CaF2 (Fm-3m), interstitial B; DD-RSH-CAM; distance from the B atom to its nearest neighbour, F (charge +3) 1.36 Å; distance from the B atom to its nearest neighbour, F (charge +1) 1.40 Å; distance from the B atom to its nearest neighbour, F (charge 0) 1.42 Å; distance from the B atom to its nearest neighbour, F (charge -1) 1.45 Å; distance from the B atom to its nearest neighbour, Ca (charge -3) 2.33 Å